First-principles data

Formula  Functional  Remark  Thermochemical threshold at 0 K [eV]
the gas-phase ion-pair formation e⁻ + ZnEt(vinyl) → ZnEt⁺ + C2H3⁻ + e⁻  r²SCAN-D4//ωB97X-D3(BJ)  not checked against measurements  9.79